Calculated properties

1. rhombohedral SnGeSeTe (#160): HSE06@PBE computed band-gap energy 0.65 eV